According to TASK on r2SCAN geometries, Zn2SnO4 (P4122), with 6.25% of Zn replaced by Sb (1.5 × 10^21 cm^-3) (charge-neutral periodic doping, site bonded to 4 oxygen atoms, cell fixed to the undoped r2SCAN lattice, dopant site symmetry 2, no spin-orbit interaction) (remark: the same calculation in HSE06 missed its lab check) has a computed change in the band gap on doping (between the host-like band edges) of 0.451 eV.

At the harmonic transition-state theory on r2SCAN+rVV10//rev-vdW-DF2 level, the surface reaction CH2CH(CH)O(ads) + O(ads) → CHCH(CH)O(ads) + OH(ads) on Rh(100) (remark: the same calculation in rev-vdW-DF2 missed its lab check on barriers) shows a log10 of the forward rate constant in s⁻¹ (200 °C, per site at unit coverages) of 0.6, a log10 of the forward rate constant in s⁻¹ (300 °C, per site at unit coverages) of 2.7, a log10 of the forward rate constant in s⁻¹ (400 °C, per site at unit coverages) of 4.2 and a log10 of the backward rate constant in s⁻¹ (300 °C, per site at unit coverages) of 3.2.

According to RPBE//r2SCAN+rVV10, the reaction Br* + H* → HBr(g) (recombinative desorption) at facing atoms of two dimer rows (Si-Br and Si-H) on otherwise H-passivated Si(001)-(2 × 1) surface (periodic cell with a 2.36 nm² cross section) (remark: not checked against measurements) has a reaction energy (to the separated products) of 2.84 eV.

According to DFT (r2SCAN), an O atom (bonded to 3 Ga; 3.31 Å from the defect) at an O vacancy (charge +2; the missing O was bonded to 3 Ga; nearest metals Ga at 2.2 Å, Ga at 2.6 Å, Ga at 2.9 Å, Ga at 3.1 Å and Ga at 3.1 Å) in non-crystalline In-Ga oxide of metal composition In:Ga = 1:5 (remark: not checked against measurements; a learned potential made the glass; without the cell's charged background, about 0.2 eV higher per unit of positive charge; with the core hole its sign may differ) has an initial-state O 1s binding-energy shift (relative to its element's mean in the defect-free film) of 0.96 eV and an initial-state O 1s binding-energy shift (relative to the same atom without the defect) of 0.03 eV.

According to PBEsol on HSE06 geometries, a boron substitutional adjacent to a magnesium substitutional in C (Fd-3m) (charge +1, spin 1, about C3v symmetry, nucleus: C with 3 C at 1.48 to 1.50 Å and 1 Mg at 1.92 Å, with the most spin, mean of 3 alike) has an isotropic ¹³C hyperfine coupling a of 23.8 MHz, an axial ¹³C hyperfine coupling b (A∥ = a + 2b) of 21.2 MHz and a net spin on the atom (in its Voronoi cell) of 0.354 electrons.

According to hybrid DFT (HSE06), substitutional tin on the silicon site adjacent to a lithium interstitial defect in alpha-quartz SiO2 (P3_221) (charge 0, spin 1/2, about C1 symmetry, nucleus: O with 1 Si at 1.59 Å and 1 Sn at 1.96 Å, 1.96 Å from the atom with the most spin) has a principal ¹⁷O hyperfine value (smallest in size) of -57.7 MHz, a principal ¹⁷O hyperfine value (middle in size) of -58.0 MHz, a principal ¹⁷O hyperfine value (largest in size) of -109 MHz and a core-polarization part of the isotropic ¹⁷O hyperfine coupling of 12.9 MHz.

According to ωB97M-V/SMD//B3LYP-D4 with no outer waters, [NbO(C2HO4)(C2O4)(H2O)2](aq) (distorted pentagonal bipyramidal, singlet, ligand bound by 4 carboxyl O, protonated at carboxyl O; ligand, in any protonation state: oxalate) has a HOMO energy of -10.376 eV, a LUMO energy (may be a diffuse state) of -0.189 eV, a continuum solvation energy of -226.1 kJ/mol and a dipole moment of 21.35 D.

According to r2SCAN ΔSCF on HSE06 geometries, a C atom (bonded to 3 C at 1.55 to 1.57 Å; 0.5 Å from the defect's centre; 6.6 Å into the 4H-SiC from the interface at the C face (000-1) of 4H-SiC) at a Si vacancy (charge +1; spin moment 1 μB; 6.4 Å into the 4H-SiC from the interface at the C face (000-1) of 4H-SiC) in a stack of 4H-SiC/SiO2 heterostructure formed on the polar faces (remark: atoms' shifts narrowly missed their lab check; one small model of the interface; the mean of any spin-split line; atoms move off their sites) has a core-level C 1s binding-energy shift (relative to the same atom without the defect) of 2.60 eV.

According to rev-vdW-DF2, Zr(C2H4)F3 adsorbed on Al-terminated D023-ZrAl3(110) has a Zr-H bond length within the adsorbate of 2.25 Å and a longest Zr-F bond length within the adsorbate of 2.14 Å.

At the harmonic transition-state theory on RPBE//rev-vdW-DF2 level, the reaction Al(dmap)(CH3)2* → Al(CH3)2* + dmap* on Cu(111) (dmap: 1-dimethylamino-2-propoxide) (remark: DFT didn't follow the whole path) shows a log10 of the backward rate constant in s⁻¹ (300 °C, per site at unit coverages) of 8.5 and a log10 of the reaction probability per collision from the gas (300 °C) of -22.8.

At the TASK on r2SCAN geometries level, B-doped InGaZnO4 (R3m, 6.25% of Zn sites, 7.7×10²⁰ cm⁻³) (non-SOC calculation, crystal with distinct Ga and Zn layers, ordered array of charge-neutral dopants, local symmetry C_s, undoped lattice constants from r2SCAN) (remark: not checked against measurements; another form is close in energy, and other methods may prefer it) shows a shift of the valence band edge on doping (aligned at the host's cores) of -0.029 eV, a spectral weight kept by the valence band edge of 79 %, a share of the valence band edge on B of 0.0 %, a shift of the conduction band edge on doping (aligned at the host's cores) of -0.078 eV, a spectral weight kept by the conduction band edge of 98 % and a share of the conduction band edge on B of 0.3 %.

According to r2SCAN on HSE06 geometries, substitutional nitrogen on the oxygen site adjacent to substitutional nitrogen on the oxygen site in zircon-type HfSiO4 (charge +1, spin 1/2, about C1 symmetry, nucleus: N with 1 N at 1.37 Å, 1 Si at 1.76 Å and 2 Hf at 2.25 to 2.39 Å, part of the defect, 1.37 Å from the atom with the most spin) (remark: a lower, rearranged state exists; in a test radical the isotropic part was over 25% off the all-electron value) has an isotropic ¹⁴N hyperfine coupling a of 17.7 MHz and an axial ¹⁴N hyperfine coupling b (A∥ = a + 2b) of 12.2 MHz.

According to HSE06 on r2SCAN geometries, a Ga atom (bonded to 4 O; 3.87 Å from the defect) at an O vacancy holding one H (charge +1; as H on metal; the missing O was bonded to 3 Ga; nearest metals Ga at 1.7 Å, Ga at 1.9 Å, Ga at 2.2 Å, In at 3.2 Å and Ga at 3.7 Å) in non-crystalline In-Ga oxide of metal composition In:Ga = 1:2 (remark: such values missed their lab check; a learned potential made the glass; includes a lasting rearrangement of the glass) has a quadrupole coupling C_Q of ⁷¹Ga of -17.6 MHz.

According to rev-vdW-DF2, N2H4 on Ru(0001) with 1.9 chd nm⁻² preadsorbed (1.59 nm² cell, chd: 1,3-cyclohexadiene) has a shortest bond from adsorbate N to surface Ru of 2.20 Å, a N-H bond length within the adsorbate of 1.03 Å and a N-N bond length within the adsorbate of 1.47 Å.

At the r2SCAN+rVV10 level, the reaction Si-Si + NH3 → Si-NH2 + H-Si of one molecule with one Si-Si bond in Si40O70 model of amorphous SiOₓ with x = 1.75 (typical 2.31 Å Si–Si bond, attacked Si bonded to 3 O and 1 Si, leaving Si to 3 O and 1 Si at angles 104°, 112°, 113° to the bond, in the product) (remark: the glass is a bond-switching model) shows a distance from the attacked Si to the leaving Si of 3.93 Å, a distance from the attacked Si to the molecule's N of 1.69 Å, a distance from the molecule's N to the transferred H of 6.78 Å and a distance from the leaving Si to the transferred H of 1.45 Å.

At the hybrid DFT (HSE06) level, substitutional sulfur on the oxygen site adjacent to substitutional sulfur on the oxygen site in ZnO (charge +1, spin 1/2, about Cs symmetry, nucleus: Zn with 3 O at 1.93 to 1.94 Å and 1 S at 2.34 Å, 2.34 Å from the atom with the most spin, mean of 2 alike) (remark: this charge is never the stable one) shows a quadrupole coupling eQVzz/h of ⁶⁷Zn of 28.1 MHz, a field-gradient asymmetry η of 0.11, a net spin on the atom (in its Voronoi cell) of 0.039 electrons, a net s spin on the atom (in its PAW sphere) of -0.001 electrons, a net p spin on the atom (in its PAW sphere) of 0.012 electrons and a net d spin on the atom (in its PAW sphere) of 0.018 electrons.

According to harmonic transition-state theory on RPBE//rev-vdW-DF2, the reaction Ir(C2H4)2(acac)* → Ir(CH3C(O)CC(CH3)O)(C2H4)2* + H* on Ir(211) precovered with 2.2 B per nm² (1.82 nm² cell, acac: acetylacetonate) (remark: may be too fast, as any rise to the separated fragments isn't counted) has a log10 of the reaction probability per collision from the gas (300 °C) of -8.7.

At the ωB97X-D3(BJ) level, the transition state for the gas-phase protolysis reaction WO(OH)2Cl2 + H2O → WO(OH)3Cl + HCl (on the singlet potential energy surface) shows a H-Cl distance (forming bond) of 1.43 Å and a H-Cl Mayer bond order (forming bond) of 0.67.

According to HSE06 ΔSCF on r2SCAN+rVV10 geometries, a C atom (bonded to 3 H and C; C-C 1.54 Å; one of 2 alike) of intact adsorbed AlEt3 on hydroxylated (-111) face of monoclinic-phase ZrO2 bearing 4.5 bridging OH groups per square nanometer (coverage = 0.75/nm2) (remark: not checked against measurements; a bond of the surface opens) has a core-level C 1s binding-energy shift (relative to C bonded to 3 H and C in gaseous AlEt3) of -1.26 eV.

According to transition-state theory on HSE06-D3(BJ)//r2SCAN+rVV10, the reaction O-H* + LaCp3 → O-La(C5H5)2* + CpH (first ligand exchange) on hydroxylated hexagonal La2O3(0001) surface with 10.0 OH/nm² (1.20 nm² slab cell) (remark: r2SCAN+rVV10 missed its lab check on barriers; a barrierless path may exist; a higher saddle may lie on the way; the products lie above the transition state) has a log10 of the rate constant of crossing the barrier in s⁻¹ (from the adsorbed state, 100 °C) of 4.7, a log10 of the rate constant of crossing the barrier in s⁻¹ (from the adsorbed state, 200 °C) of 6.3, a log10 of the rate constant of crossing the barrier in s⁻¹ (from the adsorbed state, 300 °C) of 7.3 and a log10 of the rate constant of crossing the barrier in s⁻¹ (from the adsorbed state, 400 °C) of 8.1.

At the optB88-vdW//rev-vdW-DF2 level, the reaction SiH3Cl* → SiH3* + Cl* on Si-terminated C54-TiSi2(111) precovered with 3.7 N(CH3)2 per nm² (1.36 nm² cell) (remark: the same calculation in rev-vdW-DF2 missed its lab check on clean surfaces' barriers; the layer rearranges into a higher form than its reference, and a lower one may exist) shows a reverse activation barrier from the separately adsorbed products of 1.00 eV, an energy of the transition state relative to the gas-phase reactant of 0.45 eV and an energy of the transition state less that on the clean surface, both relative to the gas of 0.43 eV.

According to DFT (r2SCAN), diamond:Si (Fd-3m host, 0.781% Si occupancy of the C sites, 1.4×10²¹ dopants per cm³) (periodic charge-neutral doping, pristine r2SCAN lattice constants, SOC not included) (remark: not checked against measurements) has a dopant scattering potential for electrons (rms matrix element times cell volume, between states 0.88 Å⁻¹ apart and 0.00 eV from the band edge) of 23 eV Å³.

At the HSE06 on r2SCAN geometries level, a Ga atom (with a share of the trapped electrons; neighbours O at 1.90, 1.90 and 2.05 Å; nearest metal Ga at 2.55 Å; 1.69 Å from the defect) at an O vacancy (charge 0; the missing O was bonded to 3 Ga; nearest metals Ga at 1.5 Å, Ga at 1.7 Å, Ga at 2.9 Å, Ga at 3.0 Å and Zn at 3.5 Å) in amorphous Ga-Zn oxide (Ga:Zn = 5:1) (remark: such values missed their lab check; a learned potential made the glass) shows a quadrupole coupling C_Q of ⁷¹Ga of 26.4 MHz and a field-gradient asymmetry η of 0.86.

At the HSE06 ΔSCF on r2SCAN geometries level, substitutional gallium on the silicon site adjacent to a carbon monovacancy in 4H-SiC (4H polytype, charge -1, on the C site with 4 Si at 1.89 Å and the Si site with 4 C at 1.89 to 1.90 Å, atom: C with 3 Si at 1.85 to 1.89 Å and 1 Ga at 2.08 Å, 2.1 Å from the defect) (remark: such values missed their lab check) shows a core-level C 1s binding-energy shift (relative to the same site in the perfect crystal) of -0.66 eV and a core-level C 1s binding-energy shift (relative to the mean over C's sites in the perfect crystal) of -0.64 eV.